DFT results

fcc ruthenium metal
functional: DFT-r2SCAN
lattice constant a: 3.790 Å
density: 12.34 g/cm³
mean distance to the nearest neighbour: 2.680 Å
shortest distance from Ru to another atom: 2.680 Å
observed: Ru (hexagonal, P63/mmc): density 12.4 g/cm³

InN4Sc3 [C2/c, monoclinic]
functional: DFT-PBEsol
mean electron effective mass: 0.40 electron masses